First-principles data

| crystal | symmetry | method | result |
|---|---|---|---|
| Li3Hg | No. 225 | r²SCAN | α_sol (flat surface) 14 %; −ε1/ε2 at 555 nm 4.90; reflectivity R(λ = 555 nm) 90 %; daylight transmittance at a film thickness of 10 nm 57 %; reflectance difference between polarizations at 555 nm 0 points; Ep,mid/Ep,max of the three principal plasma energies 1 |
| BaPt2Sb2 | No. 12 | r²SCAN | α_sol (flat surface) 45 %; −ε1/ε2 at 633 nm 0.20; reflectivity R(λ = 633 nm) 49 %; daylight transmittance at a film thickness of 10 nm 40 %; reflectance difference between polarizations at 633 nm 5 points |
| PtCdSn | No. 166 | r²SCAN | α_sol (flat surface) 26 %; −ε1/ε2 at 633 nm 1.66; reflectivity R(λ = 633 nm) 76 %; daylight transmittance at a film thickness of 10 nm 47 %; reflectance difference between polarizations at 633 nm 2 points; Ep,mid/Ep,max of the three principal plasma energies 1 |
| MgAlGe | No. 129 | r²SCAN | α_sol (flat surface) 33 %; −ε1/ε2 at 532 nm 0.00; reflectivity R(λ = 532 nm) 46 %; daylight transmittance at a film thickness of 10 nm 29 %; reflectance difference between polarizations at 532 nm 15 points; Ep,mid/Ep,max of the three principal plasma energies 1 |
| Th6C | No. 12 | r²SCAN | α_sol (flat surface) 25 %; −ε1/ε2 at 633 nm 0.57; reflectivity R(λ = 633 nm) 72 %; daylight transmittance at a film thickness of 10 nm 13 %; reflectance difference between polarizations at 633 nm 2 points; Ep,mid/Ep,max of the three principal plasma energies 0.97 |
| LiCuAl | P3m1 | r²SCAN | α_sol (flat surface) 32 %; −ε1/ε2 at 250 nm 0.87; reflectivity R(λ = 250 nm) 57 %; daylight transmittance at a film thickness of 10 nm 30 % |
| LuSe3 | No. 63 | r2SCAN+rVV10 | α_sol (flat surface) 36 %; −ε1/ε2 at 633 nm 3.47; reflectivity R(λ = 633 nm) 68 % |
| Hf5Te4 | I4/m | r²SCAN | α_sol (flat surface) 49 %; −ε1/ε2 at 633 nm 0.04; reflectivity R(λ = 633 nm) 48 %; daylight transmittance at a film thickness of 10 nm 37 %; reflectance difference between polarizations at 633 nm 15 points; Ep,mid/Ep,max of the three principal plasma energies 0.99 |
| Li2PtBi | F-43m | r²SCAN | α_sol (flat surface) 46 %; −ε1/ε2 at 633 nm 0.22; reflectivity R(λ = 633 nm) 36 %; daylight transmittance at a film thickness of 10 nm 57 %; reflectance difference between polarizations at 633 nm 0 points; avg. imaginary dielectric constant from band-to-band transitions (800–2500 nm) 8.2 |
| YCuAl2 | No. 63 | r²SCAN | α_sol (flat surface) 42 %; −ε1/ε2 at 300 nm 0.41; reflectivity R(λ = 300 nm) 53 %; daylight transmittance at a film thickness of 10 nm 18 %; reflectance difference between polarizations at 300 nm 14 points; Ep,mid/Ep,max of the three principal plasma energies 0.87 |
| MgHg2 | I4/mmm | r²SCAN | α_sol (flat surface) 22 %; −ε1/ε2 at 633 nm 1.02; reflectivity R(λ = 633 nm) 77 %; daylight transmittance at a film thickness of 10 nm 15 %; reflectance difference between polarizations at 633 nm 11 points; Ep,mid/Ep,max of the three principal plasma energies 1 |
| Pb3Zn17S17 | No. 156 | r²SCAN | α_sol (flat surface) 73 %; daylight transmittance at a film thickness of 200 nm 2 %; Ep,mid/Ep,max of the three principal plasma energies 1; reflectivity R(λ = 555 nm) 20 %; −ε1/ε2 at 555 nm 0.00; reflectance difference between polarizations at 555 nm 7 points |
| Th3CO | No. 156 | r²SCAN | α_sol (flat surface) 40 %; −ε1/ε2 at 450 nm 0.23; reflectivity R(λ = 450 nm) 46 %; reflectance difference between polarizations at 450 nm 7 points |
| AcTe3 | No. 63 | r2SCAN+rVV10 | α_sol (flat surface) 42 %; −ε1/ε2 at 633 nm 1.59; reflectivity R(λ = 633 nm) 66 % |
| BaTl4 | No. 12 | r²SCAN | α_sol (flat surface) 33 %; −ε1/ε2 at 555 nm 0.40; reflectivity R(λ = 555 nm) 65 %; daylight transmittance at a film thickness of 10 nm 19 %; reflectance difference between polarizations at 555 nm 6 points |
| SrNi2Si2 | I4/mmm | r²SCAN | α_sol (flat surface) 42 %; −ε1/ε2 at 800 nm 1.01; reflectivity R(λ = 800 nm) 69 %; daylight transmittance at a film thickness of 10 nm 44 %; reflectance difference between polarizations at 800 nm 1 points |